OsSe2 (Pa-3) by r²SCAN+rVV10 => net moment 0.00 μB/atom
Te2S5 (P2/c) by r²SCAN+rVV10 => volume 27.8 Å³/atom
Ag2BiIO6 (R-3, rhombohedral) by AFQMC on cohesion (against r²SCAN+rVV10) => correction by AFQMC to the cohesive energy -0.18 eV per atom
CoGaGeO5 (Cc, monoclinic) by r²SCAN+U => energy of formation -1.73 eV/atom
AgMn2AlTe4 (C2) by derived from the RPA on the spins' coupling (on r²SCAN+U's orbitals) => lead of the best antiparallel order over parallel spins by the RPA 267 meV per magnetic atom
CsCu4MgCoF18 (Pmmm, orthorhombic) by r²SCAN+U => density 3.89 g/cm³
VOI (Pmmn, orthorhombic) by r²SCAN+rVV10 => net moment 0.00 μB/atom
Cu3FeGaRh3O9 (P3m1, trigonal) by r²SCAN+U+rVV10 => density 6.63 g/cm³, energy above competing phases 29 meV/atom